Calculations on Sc2AlGaO6 (space group R3) with DFT (PBE) (remark: doubtful) yield a mh* (harmonic average over directions) of 1.313 mₑ.
With DFT (PBE), we obtain for clinopyroxene MgGeO3 (space group C2/c) a mh* (harmonic average over directions) of 2.148 mₑ.
With DFT (PBEsol), we obtain for hexagonal Al₃GaPN₃ (space group P6₃mc) a mh* (harmonic average over directions) of 0.552 mₑ.
Calculations on tetragonal K₂AlInTe₄ (space group I4̄2m) with r2SCAN meta-GGA yield a mh* (harmonic average over directions) of 0.651 mₑ, a VRH shear modulus G of 12.52 GPa, an isotropic Young's modulus in the Voigt–Reuss–Hill (VRH) scheme of 31.03 GPa, a highest Γ-point phonon frequency of the simulation cell of 303.1 cm-1, an energy relative to the composition-weighted average of KInTe₂ and KAlTe₂ in their I4/mcm forms of 2.967 meV atom⁻¹ and a polycrystalline Poisson's ratio ν (Hill average) of 0.239.
With r2SCAN+D4, we obtain for a sheet of H5As3O10 (space group P-1) (1 layer) a mh* (harmonic average over directions) of 3.934 mₑ.
Calculations on a two-dimensional crystal of trigonal InGaSeTe (space group P3m1) (1L) with PBE+D3(BJ) yield a mh* (harmonic average over directions) of 3.062 mₑ.
Calculations on a two-dimensional crystal of rhombohedral Al₂TeSe (space group R3m) (3-layer-thick film) with PBE+D3(BJ) yield a mh* (harmonic average over directions) of 2.814 mₑ.
With PBEsol+D3(BJ), we obtain for a sheet of In3GaTe4 (space group Pm) (1 layer) a mh* (harmonic average over directions) of 3.325 mₑ.
Calculations on monoclinic LaScO₃ (space group P2₁/m) with RPBE (remark: doubtful) yield a mh* (harmonic average over directions) of 2.352 mₑ.
With PW91, we obtain for cubic B₄P₃N (space group P4̄3m) a mh* (harmonic average over directions) of 0.286 mₑ.
With DFT-LDA, we obtain for monoclinic SnPtS₄ (space group C2/m) a mh* (harmonic average over directions) of 0.544 mₑ.
Calculations on monoclinic Ni₂Cl₃Br (space group C2/m) with DFT (PBE) yield a mh* (harmonic average over directions) of 1.019 mₑ and a maximum local spin moment of 1.477 μB.
Calculations on trigonal K₁₀Au₂AsP₃ (space group P3m1) with DFT (PBEsol) (remark: doubtful) yield a mh* (harmonic average over directions) of 2.231 mₑ.
Calculations on a two-dimensional crystal of monoclinic Bi₃SbTe₆ (space group Pm) (2-layer-thick film) with rev-vdW-DF2 yield a mh* (harmonic average over directions) of 0.268 mₑ.
With DFT (PBE), we obtain for trigonal Sc₆GaB₂Al₃N₁₂ (space group P31m) a mh* (harmonic average over directions) of 3.157 mₑ.
Calculations on a two-dimensional crystal of monoclinic AgGaBr₄ (space group C2/m) (1L) with PBE+D3 yield a mh* (harmonic average over directions) of 0.917 mₑ.
With r2SCAN meta-GGA, we obtain for monoclinic In₄Ga₄As₇P (space group Pm) a mh* (harmonic average over directions) of 0.080 mₑ and an energy relative to the composition-weighted average of InGaAs₂ and InGaP₂ in their Amm2 forms of 4.090 meV atom⁻¹.
With r2SCAN meta-GGA, we obtain for monoclinic Sc₃B₂Al₃N₈ (space group Pm) a mh* (harmonic average over directions) of 1.392 mₑ.
With DFT-LDA, we obtain for cubic Ga₃BP₄ (space group P4̄3m) a mh* (harmonic average over directions) of 0.309 mₑ.
With optB88-vdW, we obtain for monoclinic K₆Au₂Si₅Ge₃ (space group Pm) a mh* (harmonic average over directions) of 0.704 mₑ.
With r2SCAN+D4, we obtain for Bi2Te2S (space group R-3m) a mh* (harmonic average over directions) of 0.086 mₑ.
With PBE+D3(BJ), we obtain for LaGaTe3 (space group P3m1) (remark: doubtful) a mh* (harmonic average over directions) of 0.504 mₑ.
Calculations on Cs2Tl2Cl3F3 (space group R3m) with DFT (PBEsol) yield a mh* (harmonic average over directions) of 1.108 mₑ.
Calculations on rock salt MgS with DFT-LDA yield a mh* (harmonic average over directions) of 0.476 mₑ and a highest Γ-point phonon frequency of the simulation cell of 319.1 cm-1.
With DFT (PBE), we obtain for orthorhombic HfS₂ (space group Pca2₁) a mh* (harmonic average over directions) of 0.362 mₑ.
With DFT-LDA, we obtain for monoclinic PdTa₂N₃Br₃ (space group Cm) a mh* (harmonic average over directions) of 0.587 mₑ.
With optB86b-vdW, we obtain for monoclinic MoSeTe (space group C2/m) a mh* (harmonic average over directions) of 1.560 mₑ.
With MS2, we obtain for rhombohedral K₄TaNb₃S₁₂ (space group R3m) a mh* (harmonic average over directions) of 0.694 mₑ.
With DFT (PBE), we obtain for triclinic SnGeSi₂O₈ (space group P1) (remark: doubtful) a mh* (harmonic average over directions) of 1.997 mₑ.
With r2SCAN meta-GGA, we obtain for monoclinic Zn₄SSeTe₂ (space group Cm) a mh* (harmonic average over directions) of 0.264 mₑ.
With PBE+D3(BJ), we obtain for rhombohedral GaS (space group R3̄m) a mh* (harmonic average over directions) of 0.389 mₑ.
With mBJ, we obtain for triclinic Ca₃CdC₄O₁₂ (space group P1̄) (remark: doubtful) a mh* (harmonic average over directions) of 5.958 mₑ.